Simulation summary

Compound & Space group & Method & Result \\
\hline
MgSiS$_3$ & P2$_1$/m, No. 11 & r²SCAN+rVV10 & avg. Bader vol. (Mg) 5.7 Å^3; avg. Bader vol. (Si) 6.1 Å^3; avg. Bader vol. (S) 31.7 Å^3 \\
LiLaTl2 & Fm-3m & r²SCAN & avg. Bader vol. (Li) 4.4 Å^3; avg. Bader vol. (La) 24.9 Å^3; avg. Bader vol. (Tl) 39.2 Å^3 \\
Sr$_5$Si$_7$ & P$\bar{6}$2m, No. 189 & r²SCAN & avg. Bader vol. (Sr) 20.6 Å^3; avg. Bader vol. (Si) 28.9 Å^3 \\
Cu$_5$O$_{13}$P$_3$ & P2$_1$/m, No. 11 & r²SCAN & avg. Bader vol. (Cu) 10.2 Å^3; avg. Bader vol. (P) 2.8 Å^3; avg. Bader vol. (O) 13.8 Å^3 \\
alpha-boron suboxide & - & r²SCAN & avg. Bader vol. (B) 6.6 Å^3; avg. Bader vol. (O) 11.5 Å^3 \\
In$_6$CuSr & P4/mmm, No. 123 & r²SCAN & avg. Bader vol. (Sr) 22.2 Å^3; avg. Bader vol. (Cu) 17.7 Å^3; avg. Bader vol. (In) 27.7 Å^3 \\
SnCoSc & Cmcm, No. 63 & r²SCAN & avg. Bader vol. (Sc) 11.9 Å^3; avg. Bader vol. (Co) 15.5 Å^3; avg. Bader vol. (Sn) 26.3 Å^3 \\
CrMgN$_2$ & P6$_3$/mmc, No. 194 & r²SCAN & avg. Bader vol. (Mg) 4.3 Å^3; avg. Bader vol. (Cr) 7.4 Å^3; avg. Bader vol. (N) 11.5 Å^3 \\
C$_7$H$_7$NO$_4$Se & P2$_1$2$_1$2$_1$, No. 19 & r²SCAN+rVV10 & avg. Bader vol. (C) 9.4 Å^3; avg. Bader vol. (H) 3.7 Å^3; avg. Bader vol. (O) 17.3 Å^3; avg. Bader vol. (N) 16.0 Å^3; avg. Bader vol. (Se) 18.1 Å^3 \\
MgNiF6 & R-3 & r²SCAN+U & avg. Bader vol. (Mg) 4.6 Å^3; avg. Bader vol. (Ni) 6.0 Å^3; avg. Bader vol. (F) 12.9 Å^3 \\
PbNa$_4$Ge$_2$Te$_6$ & C2, No. 5 & r²SCAN+rVV10 & avg. Bader vol. (Na) 10.4 Å^3; avg. Bader vol. (Pb) 28.3 Å^3; avg. Bader vol. (Ge) 19.6 Å^3; avg. Bader vol. (Te) 49.2 Å^3 \\
Bi$_2$YNa$_3$S$_6$ & C2/m, No. 12 & r²SCAN & avg. Bader vol. (Na) 9.5 Å^3; avg. Bader vol. (Y) 14.6 Å^3; avg. Bader vol. (Bi) 21.5 Å^3; avg. Bader vol. (S) 32.7 Å^3 \\
ZrCaNa$_2$Se$_4$ & P2/m, No. 10 & r²SCAN+rVV10 & avg. Bader vol. (Na) 9.5 Å^3; avg. Bader vol. (Ca) 13.2 Å^3; avg. Bader vol. (Zr) 13.8 Å^3; avg. Bader vol. (Se) 36.9 Å^3 \\
Ca6Rh2Sn & Immm & r²SCAN & avg. Bader vol. (Ca) 17.5 Å^3; avg. Bader vol. (Rh) 39.7 Å^3; avg. Bader vol. (Sn) 58.3 Å^3 \\
Y3Ru4Al12 & P63/mmc & r²SCAN & avg. Bader vol. (Y) 15.7 Å^3; avg. Bader vol. (Ru) 35.8 Å^3; avg. Bader vol. (Al) 10.6 Å^3 \\
CaGeO3 perovskite & Pnma & r²SCAN & avg. Bader vol. (Ca) 10.8 Å^3; avg. Bader vol. (Ge) 6.0 Å^3; avg. Bader vol. (O) 11.7 Å^3 \\
NpLi$_2$K$_2$Se$_4$ & C2/m, No. 12 & r²SCAN+rVV10 & avg. Bader vol. (K) 22.1 Å^3; avg. Bader vol. (Li) 3.6 Å^3; avg. Bader vol. (Np) 20.4 Å^3; avg. Bader vol. (Se) 40.0 Å^3 \\
NbVCo & Amm2 & r²SCAN & avg. Bader vol. (Nb) 15.6 Å^3; avg. Bader vol. (V) 12.0 Å^3; avg. Bader vol. (Co) 14.2 Å^3 \\
TlCsGeF$_6$ & P312, No. 149 & r²SCAN & avg. Bader vol. (Cs) 39.2 Å^3; avg. Bader vol. (Tl) 32.4 Å^3; avg. Bader vol. (Ge) 5.5 Å^3; avg. Bader vol. (F) 16.8 Å^3 \\
Zr$_5$SbP$_2$ & I4/mcm, No. 140 & r²SCAN & avg. Bader vol. (Zr) 16.7 Å^3; avg. Bader vol. (Sb) 30.6 Å^3; avg. Bader vol. (P) 21.0 Å^3 \\
ScZrAg & Cmcm & r²SCAN & avg. Bader vol. (Sc) 12.9 Å^3; avg. Bader vol. (Zr) 24.2 Å^3; avg. Bader vol. (Ag) 26.2 Å^3 \\
Rh$_3$Ca$_2$P$_3$ & Immm, No. 71 & r²SCAN & avg. Bader vol. (Ca) 12.4 Å^3; avg. Bader vol. (Rh) 18.7 Å^3; avg. Bader vol. (P) 17.9 Å^3 \\
Bi$_2$Ca$_5$As$_2$ & Cmce, No. 64 & r²SCAN+rVV10 & avg. Bader vol. (Ca) 15.0 Å^3; avg. Bader vol. (Bi) 52.8 Å^3; avg. Bader vol. (As) 39.1 Å^3 \\
AuHf$_3$N$_2$ & P6$_3$/mmc & r²SCAN & avg. Bader vol. (Au) 25.2 Å^3; avg. Bader vol. (Hf) 12.3 Å^3; avg. Bader vol. (N) 12.2 Å^3 \\